Simulation summary

* RbBiHgTe3 [Cmcm]: r2SCAN+rVV10 ΔE_f -0.6 eV/atom
* Tl2MgBrCl3 [Immm]: r2SCAN+rVV10 theoretical smallest same-k valence-to-conduction gap with SOC 3.80 eV